First-principles data

Formula & Space group & Case & Method & Remark & Result \\
\hline
ZrGe$_{3}$ & Cmcm, orthorhombic & - & hybrid DFT (HSE06) & doubtful: it includes the strain energy of another functional's geometry & formation energy per atom -0.41 eV per atom \\
Sc$_{4}$FeBi (001) surface & C2/c, monoclinic & 5.2 Å film & mBEEF & doubtful: it includes the strain energy of another functional's geometry & γ$_{surf}$ 1.21 J m-2 \\
MgCd$_{2}$SSe$_{2}$ (100) surface & Cmc2$_{1}$, orthorhombic & 18.9 Å film & hybrid DFT (HSE06) & - & avg. NN distance r$_{NN}$ 2.534 Å; extent of the slab's atomic coordinates along the surface normal 17.18 Å; minimum interatomic distance 2.452 Å \\
Hf2MoWO10 & Pm & - & DFT (LDA) & doubtful & hole conductivity effective mass (directional harmonic mean) 2.437 m₀ \\
CoCrAs$_{2}$ & Pmn2$_{1}$, orthorhombic & - & DFT (PBEsol) & - & DOS within ~0.2 eV of E$_{F}$ 0.570 states/eV per atom; degree of spin polarisation around E$_{F}$ -48.89 %; isotropic shear modulus μ (Hill approximation) 80.96 GPa; VRH Young's modulus 205.5 GPa; maximum local spin moment 1.897 μB; polycrystalline Poisson's ratio ν (Hill average) 0.269 \\
RuPt8 & I4/mmm & (110) surface, 11.7 Å film & vdW-DF-cx & - & theoretical band-gap energy 0.00 eV \\
V13Mo3 & Amm2 & neutral Mo vacancy (next to 3 Mo and 11 V), 32-atom cell, Mo-rich & WC & doubtful: it includes the strain energy of another functional's geometry & E$_{f}$ 3.25 eV \\
ZrNbGa (100) surface & P4/nmm, tetragonal & 3.8 Å film & GAM & - & WF 3.66 eV \\